First-principles data

r2SCAN+rVV10 gives Ag<sub>3</sub>CsSe<sub>2</sub> (space group C2/m) a Pugh ratio (K/G) of 2.49, a longitudinal sound velocity of 2.88 km/s, a transverse sound velocity of 1.47 km/s, an average sound velocity of 1.65 km/s, a Debye temp. of 167 K and a κ<sub>ph</sub>,min of 0.37 W/mK. r2SCAN+rVV10 gives Ba<sub>3</sub>PdSr (space group Pmn2<sub>1</sub>) a volume scaling exponent of the magnetic moment of -0.16 and a B of 13.2 GPa. DFT (r2SCAN) gives BaSr2Ag2 (space group P4/mbm) a (ρλ)_max (worst transport axis) of 46.3 ×10⁻¹⁶ Ω m². DFT (r2SCAN) predicts that Cu<sub>2</sub>Pd (space group I4/mmm) has a main component V<sub>zz</sub> of the EFG tensor at Pd of 1.69 ×10²¹ V/m², a Pd-site field-gradient asymmetry parameter of 0.00, a Pd quadrupolar coupling magnitude of 27.0 MHz, a highest ν<sub>NQR</sub>(Pd) of 8.10 MHz, a main component V<sub>zz</sub> of the EFG tensor at Cu of -0.49 ×10²¹ V/m² and a Cu-site field-gradient asymmetry parameter of 0.00. r2SCAN+U predicts that Cl<sub>6</sub>NpTl (space group P-31c) has a modulus of the Np atomic spin moment with SO coupling of 2.07 μ_B and a total spin magnetization with SOC of 1.90 μB per formula unit. DFT (r2SCAN) predicts that Ge<sub>3</sub>LaV (space group P6<sub>3</sub>/mmc) (remark: metallic, and in good metals electrons carry most of the heat) has a Pugh ratio (K/G) of 1.34, a longitudinal sound velocity of 5.13 km/s, a transverse sound velocity of 3.14 km/s, an average sound velocity of 3.47 km/s, a Debye temp. of 382 K and a κ<sub>ph</sub>,min of 0.87 W/mK. DFT (r2SCAN) predicts that La2IrCu (space group Amm2) has a stiffness coefficient c<sub>11</sub> of 93.9 GPa, a stiffness coefficient c<sub>12</sub> of 60.3 GPa, a stiffness coefficient c<sub>13</sub> of 68.4 GPa, a stiffness coefficient c<sub>22</sub> of 100 GPa, a stiffness coefficient c<sub>23</sub> of 58.2 GPa and a stiffness coefficient c<sub>33</sub> of 87.1 GPa. r2SCAN+rVV10 gives Bi<sub>4</sub>La<sub>3</sub>Pt<sub>3</sub> (space group I-43d) a partial DOS of La 5d states at E<sub>F</sub> per eV and La atom of 0.75, a partial DOS of La 4f states at E<sub>F</sub> per eV and La atom of 0.11, a partial DOS of Pt 5d states at E<sub>F</sub> per eV and Pt atom of 0.43, a partial DOS of Bi 6s states at E<sub>F</sub> per eV and Bi atom of 0.020 and a partial DOS of Bi 6p states at E<sub>F</sub> per eV and Bi atom of 0.79. r2SCAN+rVV10 gives C<sub>2</sub>H<sub>3</sub>K<sub>2</sub>O<sub>5</sub>P (space group P2<sub>1</sub>/c) an energy spacing of the two uppermost valence bands of 0.00 eV. DFT (r2SCAN) gives O<sub>9</sub>Sb<sub>2</sub>Sr<sub>3</sub>Zn (space group P-3m1) an average electron effective mass of 0.25 m_0. DFT (r2SCAN) gives La9In3C2 (space group P-3m1) a free-carrier plasma frequency of 2.12 eV, a Fermi velocity v<sub>F</sub> (rms) of 3.12 ×10⁵ m/s, a bulk resistivity × electron mean free path of 36.7 ×10⁻¹⁶ Ω m², a lowest plasma frequency ω<sub>p</sub> of 1.93 eV, a ħω_p (max) of 2.21 eV and a resistivity scaling figure of merit ρλ for the best axis of 33.8 ×10⁻¹⁶ Ω m². r2SCAN+rVV10 gives Mg<sub>2</sub>Se<sub>4</sub>Si (space group I-42m) a calculated smallest direct gap of 3.55 eV. DFT (r2SCAN) gives the 119Sn Mössbauer spectrum of YbNi2Sn (space group Fm-3m) a chemical isomer shift of tin relative to SnO<sub>2</sub> or CaSnO<sub>3</sub> of 1.44 mm/s. r2SCAN+U gives Mg<sub>2</sub>O<sub>3</sub>V (space group P-3m1) an energy offset ΔE to the next same-spin valence band of 0.00 eV. DFT (r2SCAN) predicts that 193Ir Mössbauer spectroscopy of Ba<sub>3</sub>Ga<sub>4</sub>Ir<sub>4</sub> (space group I-43m) has an Ir isomer shift relative to Ir metal of -0.01 mm/s. r2SCAN+rVV10 gives Au<sub>3</sub>Cl<sub>4</sub>Cs<sub>8</sub>F (space group R-3m) an E<sub>hull</sub> of 95 meV atom⁻¹, a cohesive energy per atom of 3.05 eV atom⁻¹, a density ρ of 4.60 g cm⁻³ and a ΔE<sub>f</sub> with SOC of -1.537 eV atom⁻¹.